First-principles data

La₂S₂Te in Immm, orthorhombic by PET-OMat-S (machine-learned potential) → average volume per atom 36 Å³ per atom